Simulation summary

Task: estimate the r²SCAN result for Br1 Cl5 K3 Lu1 (space group #1).
Answer: static dielectric constant ε_0 6.2